DFT results

* InCr$_5$Se$_8$ (space group F-43m): HSE06 calculated minimum direct band gap 1.04 eV
* YCu4Ag (space group F-43m): r2SCAN Y 4d electron count per atom (filled states) 2.5, E$_F$-referenced center of mass of the occupied Y 4d partial DOS -2.64 eV, Cu 3d electron count per atom (filled states) 9.7, E$_F$-referenced center of mass of the occupied Cu 3d partial DOS -3.07 eV, Ag 4d electron count per atom (filled states) 9.8, E$_F$-referenced center of mass of the occupied Ag 4d partial DOS -5.10 eV
* Rb3PbMn2Br9 (space group P-3m1): r2SCAN+U+rVV10 shifted to the HSE06 gap ordinary refractive index at 589 nm 1.97, refractive index along the c axis at 589 nm 1.98
* ZrZnSi (space group Pnma): r2SCAN average interband ε₂ between 800 and 2500 nm 38
* LiGaTeS (space group Cc): r2SCAN shifted to the HSE06 gap optical absorption edge at 1 μm⁻¹ (direct transitions only) 3.06 eV, calculated absorption threshold measured from the band-gap energy 0.02 eV, optical absorption edge at 10 μm⁻¹ (direct transitions only) 3.34 eV, direct contribution to the absorption coefficient at 589 nm 0.00 per μm, maximum theoretical PV efficiency for a 0.5-micrometer-thick absorber (direct absorption only) 3.8 %
* La$_3$BiMn$_8$O$_{20}$ (space group Pm): r2SCAN+U magnetization M 0.00 μB/atom
* RbGd$_2$CuS$_4$ (space group Cmcm): r2SCAN EFG tensor eigenvalue V$_{zz}$ for Rb -1.99 ×10²¹ V/m², asymmetry parameter of the electric field gradient at Rb 0.00, Rb quadrupolar coupling constant C$_Q$ (absolute value) 6.44 MHz, highest zero-field quadrupole resonance frequency of the Rb nuclei 3.22 MHz, EFG tensor eigenvalue V$_{zz}$ for Gd 2.43 ×10²¹ V/m², asymmetry parameter of the electric field gradient at Gd 0.02
* SrCuGe$_2$ (space group Cmcm): r2SCAN electronic density of states at the Fermi level N(E$_F$) 0.32 per eV per atom
* Na$_3$PrTb$_2$Te$_6$ (space group C2/m): r2SCAN+rVV10 V/N 31.9 Å^3/atom
* RbNa2ZrF8 (space group P2/m): r2SCAN shifted to the HSE06 gap optical absorption edge at 1 μm⁻¹ (direct transitions only) 4.55 eV, calculated absorption threshold measured from the band-gap energy 0.02 eV, optical absorption edge at 10 μm⁻¹ (direct transitions only) 4.88 eV, direct contribution to the absorption coefficient at 589 nm 0.00 per μm, maximum theoretical PV efficiency for a 0.5-micrometer-thick absorber (direct absorption only) 0.0 %
* Pt$_2$GaSb (space group P-6m2): r2SCAN stiffness coefficient c$_{11}$ 193 GPa, stiffness coefficient c$_{12}$ 141 GPa, stiffness coefficient c$_{13}$ 94.1 GPa, stiffness coefficient c$_{33}$ 337 GPa, stiffness coefficient c$_{44}$ 51.3 GPa
* Ra$_3$PaO$_6$ (space group R-3): r2SCAN magnetization M 0.10 μB/atom
* EuCo$_2$Ga$_3$ (space group Cmcm): r2SCAN bulk modulus 93 GPa
* YSc$_5$Zn$_6$ (space group Immm): r2SCAN nearest-neighbour bond length d(Sc–Zn) 2.84 Å, nearest-neighbour bond length d(Y–Zn) 3.01 Å
* PtAg2Ga8 (space group C2/m): r2SCAN imaginary part of the interband dielectric function at 3 eV 14, imaginary part of the interband dielectric function at 5 eV 4.4
* LaPtSn$_2$ (space group Cmcm): r2SCAN imaginary part of the interband dielectric function at 0.5 eV 39, imaginary part of the interband dielectric function at 0.75 eV 22, imaginary part of the interband dielectric function at 1 eV 18, imaginary part of the interband dielectric function at 1.25 eV 20, imaginary part of the interband dielectric function at 1.5 eV 21, imaginary part of the interband dielectric function at 2 eV 17